DFT results

With LC-ωPBE-D3(BJ)/SMD//B3LYP-D4, we obtain for the aqueous cleavage of the Si-O bond of Si(OH)F2-OSiH3 (a cluster model of SiO2) by H2O2 (keeping its O-O bond) (3 further explicit waters, etchant at 1 mol/L, associative path) (remark: this method missed its lab check) a G(reactant complex) − G(separated reactants) at 25 °C of 27.4 kJ mol⁻¹, a G(TS1) − G(separated reactants) for Si–O bond formation with H transfer at 25 °C of 46.4 kJ mol⁻¹, a ΔG of the first intermediate (adduct) vs. separated reactants at 25 °C of 41.3 kJ mol⁻¹, a TS2 free energy referenced to the free reactants (H-transfer step, T = 25 °C) of 67.6 kJ mol⁻¹, a ΔG(IM2) relative to isolated reactants (adduct, T = 25 °C) of 68.5 kJ mol⁻¹ and a ΔG(TS3, Si–O cleavage) vs. separated reactants at 25 °C of 75.1 kJ mol⁻¹.
Calculations on Ge_In + H near the interface of amorphous HfO₂ on amorphous In₃GaZn₂O₈ (3.3 Å from interface 1 on the amorphous In₃GaZn₂O₈ side) with r2SCAN meta-GGA (remark: one site in one model; its depth differs with its charge; not checked against measurements) yield a detachment energy of hydrogen as a free atom when the Fermi level lies at the valence band edge of amorphous In₃GaZn₂O₈ of 3.94 eV, an energy gain on capture of a free H atom (positive if bound), Fermi level at the centre of the a-In₃GaZn₂O₈ gap of 3.35 eV and an energy released on binding a free H atom, with the Fermi level at the conduction-band minimum of amorphous In₃GaZn₂O₈ of 2.76 eV.
With r2SCAN+rVV10, we obtain for a single Ni adatom on freestanding graphene with one C vacancy, lattice expanded 4% in both in-plane directions (adsorption site, 71-atom periodic sheet) a Φ (atom side) of 4.38 eV.
With RPBE-D3//r2SCAN+rVV10, we obtain for 2,2,6,6-tetramethyl-3,5-heptanedione (enol) adsorbed on hydroxylated α-Al2O3(0001), with 15.3 bridging OH per nm² (associative (non-dissociative) adsorption at 0.73 nm⁻²) (remark: not checked against measurements) an adsorption energy (negative if bound) of -1.00 eV.
With CCSD(T)//ωB97X-D3(BJ), we obtain for As₂H₄ → AsH₂ + AsH₂ (gas phase) (parent molecule: diarsane) (remark: not checked against measurements) a dissociation energy at 0 K of 1.97 eV.
With HSE06 hybrid DFT, we obtain for an arsenic atom occupying a niobium lattice site (AsNb) in B-diniobium pentoxide in C2/c, No. 15 (remark: the host's gap is unsure) an E(0/2-) - E_VBM of 2.97 eV and an E_CBM - E(0/2-) of 1.20 eV.
With ωB97M-V//ωB97X-D3(BJ), we obtain for the pre-reactive complex for the protonolysis reaction TiF₄ + HCOOH → Ti(HCOO)F₃ + HF in the gas phase (total electron spin 0) (remark: not checked against measurements) a ΔH(298 K) relative to separated reactants of -60.3 kJ mol⁻¹.
With r2SCAN+rVV10, we obtain for the reaction Ru(dmpd)2 → C14H21Ru* + H* (by C-H scission; Ru(dmpd)2 = bis(2,4-dimethylpentadienyl)ruthenium) on clean (001) surface of C54-TiSi₂ (lateral cell area: 1.57 nm²) (remark: this method missed its lab check on barriers; a higher saddle may lie on the way; other bonds change too; the slab has a lower form) a transition-state energy relative to the separated reactants of -2.40 eV.
Calculations on slip by 1/2[1-10] on (110) in zirconium(III) nitride (ZrN) in Fm3̄m, No. 225 with RPBE on r2SCAN geometries (remark: not checked against measurements) yield an unstable SFE with out-of-plane relaxation only of 1218 mJ/m².
With scalar-relativistic MP2, we obtain for an isolated pair of neutral H and Ge atoms (lowest electronic state found, head-on collision, by centre-of-mass energy) (remark: not checked against measurements) a classical turning point at 1000 eV of 0.1647 Å and a classical turning point at 3000 eV of 0.0843 Å.
Calculations on a surface Si atom (bonded to 3 Si, and to B of the adsorbate; 0.2 Å below the adsorbate-free surface's top heavy atom) beside reacted B2H6 (rearranged) on bare Si(100), with buckled dimers (p(2×2)) (coverage 0.85 per nm²) with r2SCAN on r2SCAN+rVV10 geometries (remark: other products may be lower) yield a ground-state Bader charge of Si of 0.69 e and a Bader charge on Si in the core-hole state, including the charge of the hole of -1.30 e.
With rev-vdW-DF2, we obtain for SiH₂F₂(ads) on Ir(211) (remark: some starts fell apart, so it may be short-lived) a ΔE_ZPE,ads of 0.01 eV, a q_ads (Bader) of -0.03 e, a work function change upon adsorption at one adsorbate per 1.09 nm² of 0.17 eV and a wavenumber of the stiffest harmonic adsorbate mode of 2196 cm⁻¹.
Calculations on a recoiling Ge atom in Ge in Fd-3m (bonded to 4 Ge, 144-atom cell at 0 K, kicked along [-0.04 -0.73 1], 35° from pointing at a bonded neighbour, on a line that passes 0.6 Å from the Ge atom 4.0 Å ahead) with r2SCAN molecular dynamics yield a max. PKA displacement (E_PKA = 6.91 eV) of 1.88 Å, a max. PKA displacement (E_PKA = 8.29 eV) of 2.31 Å, a max. PKA displacement (E_PKA = 9.95 eV) of 2.70 Å, a max. PKA displacement (E_PKA = 11.9 eV) of 3.07 Å, a max. PKA displacement (E_PKA = 14.3 eV) of 3.42 Å and a max. PKA displacement (E_PKA = 17.2 eV) of 5.25 Å.
Calculations on MoCl₅(ads) → MoCl₄(ads) + Cl(ads) on Mo(110) at an O precoverage of 10.7 nm⁻² (simulation cell of 1.12 nm² in the surface plane) with r2SCAN+rVV10//rev-vdW-DF2 (remark: the same calculation in rev-vdW-DF2 missed its lab check on clean surfaces' barriers; it may split as it lands; a ligand has nearly left the adsorbed molecule; the layer has a lower arrangement that the search missed; the layer rearranges into a higher form than its reference, and a lower one may exist; further bonds break past the saddle) yield a reverse reaction barrier with respect to separately adsorbed products of 2.36 eV.
Calculations on the reaction Ru(CH2CHCHCH2)(CO)* → Ru(CH2CHCHCH2)* + CO* on Ru(0001) with harmonic transition-state theory on RPBE//rev-vdW-DF2 yield a lg(k_fwd/s⁻¹) at 200 °C of 9.4, a lg(k_fwd/s⁻¹) at 300 °C of 10.2, a lg(k_fwd/s⁻¹) at 400 °C of 10.7 and a 300 °C reverse rate constant per site at unit coverages, log10(k/s⁻¹) of 8.8.
Calculations on the gas-phase reaction Al(tBu)Cl2 → AlCl2 + tBu with PBE0-D3(BJ) (remark: not checked against measurements) yield a bond dissociation enthalpy (BDE) at 298 K of 274.0 kJ mol⁻¹ and an entropy of reaction at 298 K and 1 bar of 175 J/(mol K).
Calculations on trimethylindium adsorbed on clean GaN(101̄0) (coverage 1.01 per nm², reacted: split into InCH3 (on Ga and N), CH3 (on N) and CH3 (on Ga), 2 In-C bonds opened) with ωB97M-V//r2SCAN+rVV10 (remark: not checked against measurements; other products may be lower) yield a reactive adsorption energy relative to the gas-phase molecule (negative = exothermic) of -3.52 eV.
Calculations on an O atom (bonded to 1 In, 1 Ga and 1 Zn at 1.83 to 2.13 Å) in amorphous oxide with a metal composition of In:Ga:Zn = 2:3:1 (pristine, quenched model 1) with LAK on r2SCAN geometries (remark: such values missed their lab check; a learned potential made the glass) yield a ¹⁷O quadrupolar coupling constant C_Q of 3.65 MHz.
With HSE06 + one-dimensional multiphonon theory, we obtain for interstitial Ir in zinc-blende GaAs in F-43m (net spin 2 μB at charge +1 and 1 μB at charge 0, in a metastable form at charge +1) (remark: the spin is unsure; from an extrapolated curve; such values missed their lab check badly, and real capture can be far faster) a hole capture cross-section σ_p at room temperature via direct multiphonon emission, defect charge q = 0 before capture of 7.6e-15 cm², a hole capture cross-section σ_p at 150 K via direct multiphonon emission, defect charge q = 0 before capture of 1.1e-14 cm², a hole capture cross-section σ_p at 450 K via direct multiphonon emission, defect charge q = 0 before capture of 5.7e-15 cm², a hole capture coefficient C_p at room temperature by direct multiphonon capture, initial charge state 0 of 1.2e-07 cm³/s and an E_a(σ_p) near 300 K, q = 0 before capture of -0.02 eV.
Calculations on HCN(ads) on Rh(111) with detailed balance with unit sticking on rev-vdW-DF2 (remark: this method missed its lab check on binding energies) yield a base-10 logarithm of the desorption rate constant in s⁻¹ at 200 °C of 0.9, a base-10 logarithm of the desorption rate constant in s⁻¹ at 300 °C of 3.6 and a base-10 logarithm of the desorption rate constant in s⁻¹ at 400 °C of 5.5.
With r2SCAN+rVV10, we obtain for interstitial H at the coincidence interface of tetragonal MoSi2(110) with two sheets of graphene (solute coverage of one atom per 0.71 nm², surface unit cells matched 4:13, relative rotation 13.9°, 2.1% and 1.8% strain on graphene) (remark: not checked against measurements; an idealized interface, with no sites tried inside the graphene) a free-surface segregation energy from an interstitial site in bulk MoSi2 (negative if bound) (solute on the graphene fracture surface) of 0.07 eV.
Calculations on the gas-phase reaction [Sc(NMe2)3]2 → 2 Sc(NMe2)3 with a collision-limit estimate on ωB97M(2)//PBE0-D3(BJ) (remark: not checked against measurements) yield a log10 k_∞ (s⁻¹), upper bound, 200 °C of -9.5, a log10 k_∞ (s⁻¹), upper bound, 300 °C of -4.5 and a log10 k_∞ (s⁻¹), upper bound, 400 °C of -1.0.
Calculations on RhPb₂ in I4/mcm, No. 140 (r2SCAN lattice parameters and atomic positions) with HSE06 + Boltzmann transport with a constant mean free path (remark: the same calculation in r2SCAN missed its lab check; the mean Hall coefficient's sign depends on the scattering that is assumed) yield an ordinary R_H (B ∥ a, B → 0, 295 K) of 1.12 ×10⁻¹⁰ m³/C, a low-field ordinary R_H (295 K, H ∥ c) of -2.63 ×10⁻¹⁰ m³/C and a low-field ordinary Hall constant at 295 K, averaged over field directions (positive if hole-like) of -0.133 ×10⁻¹⁰ m³/C.
With scalar-relativistic Hartree-Fock, we obtain for a neutral S atom interacting with a neutral Mn atom in vacuum (pair energy minus the sum of the isolated-atom energies, lowest state found) (remark: not checked against measurements) an interatomic potential energy U(r) at r = 0.2 Å of 7690.2 eV, an interatomic potential energy U(r) at r = 0.25 Å of 4905.4 eV, an interatomic potential energy U(r) at r = 0.3 Å of 3211.4 eV, an interatomic potential energy U(r) at r = 0.35 Å of 2185.2 eV, an interatomic potential energy U(r) at r = 0.4 Å of 1538.4 eV and an interatomic potential energy U(r) at r = 0.45 Å of 1110.5 eV.
Calculations on the gas-phase reaction SiCl3N(C(CH3)(NCH(CH3)2))(CH(CH3)2) → CH3CH(CH3)NC(CH3)NC(CH3)CH3 + SiHCl3 with optB88-vdW//PBE0-D3(BJ) (remark: not checked against measurements) yield a ΔH_r(T = 298 K) of 149.6 kJ mol⁻¹.
With PBEsol on r2SCAN geometries, we obtain for an extra K atom in amorphous SiBCN with 8% H (charge +1, mean over cells) (remark: not checked against measurements; the glass is a bond-switching model; the guest binds to a flaw of the glass in some cells) an E_m (10 Å, from lowest-energy site) of 1.39 eV.
Calculations on an O atom (bonded to 2 In and 1 Zn at 1.96 to 2.21 Å) in amorphous oxide with a metal composition of In:Ga:Zn = 2:1:3 (pristine, quenched model 1) with HSE06 on r2SCAN geometries (remark: such values missed their lab check; a learned potential made the glass) yield a ¹⁷O quadrupolar coupling constant C_Q of 5.26 MHz.
Calculations on a single Cu adatom on 4H-SiC(0001), with one H on each top Si atom with GGA-PBEsol (remark: the same calculation in r2SCAN+rVV10 missed its lab check on metal adatoms) yield an E_ad, free-atom reference (negative for exothermic adsorption) of -1.191 eV.
With harmonic transition-state theory on rev-vdW-DF2, we obtain for Co(CH₂CHCH₂)(CO)₂* dissociation into Co(CO)₂* and CH₂CHCH₂* on Co(0001) (remark: this method missed its lab check on barriers) a lg(k_fwd/s⁻¹) at 200 °C of 9.2, a lg(k_fwd/s⁻¹) at 300 °C of 9.8, a lg(k_fwd/s⁻¹) at 400 °C of 10.2 and a 300 °C reverse rate constant per site at unit coverages, log10(k/s⁻¹) of 8.2.
With HSE06 hybrid DFT, we obtain for a copper atom occupying a hafnium lattice site (CuHf) in monoclinic hafnium(IV) oxide in P2₁/c, No. 14 (charge -2, spin 1/2, about C1 symmetry, nucleus: Cu with 4 O at 1.91 to 2.11 Å, part of the defect and with the most spin) (remark: transition-metal guests' couplings missed their lab check; much of the isotropic part may be the PAW potential's error; the orbital term is left out, and may be large) a Fermi contact contribution to the ⁶³Cu hyperfine coupling of -311 MHz.
Calculations on the reaction Mo(CO)6 → Mo(CO)5* + CO at a full inhibitor layer of 1,3-dimethylimidazol-2-ylidene (bound by IMe + H* → C5H9N2*; 0.7 per nm²) on a-SiO₂ (4.1 OH/nm²) (lateral cell area: 1.45 nm²) with ωB97M-V//r2SCAN+rVV10 (remark: not checked against measurements; an unconfirmed saddle; one patch of a glass that a learned potential made; the slab has a lower form) yield a transition-state energy relative to the separated reactants of 0.54 eV, an E_TS − E_IS, with the adsorbed state as initial state (IS) of 1.19 eV and an E_TS(inhibited) − E_TS(uninhibited), each at its best site of 0.33 eV.
Calculations on the initial uptake of HfCl4 after the inhibitor (dimethylamino)trimethylsilane (100 Pa; a layer with a one-molecule gap in each cell wherever it stays) on bare TiN(100) surface versus an amorphous SiO₂ surface with 4.1 OH per nm² (precursor pressure at the surface 10 Pa) with transition-state theory on optB88-vdW//r2SCAN+rVV10 (no better than guessing on published processes) (remark: r2SCAN+rVV10 missed its lab check on sticking probabilities; first steps on ideal surfaces, not a film's selectivity; one patch of a glass that a learned potential made; the slab has a lower form; this approach missed its lab check on selectivity; uptake on SiO2 may be too high; uptake on TiN(100) may be too high) yield a log₁₀(r(TiN(100))/r(SiO₂)), T = 150 °C of 0.4 and a log₁₀(r(TiN(100))/r(SiO₂)), T = 250 °C of 1.0.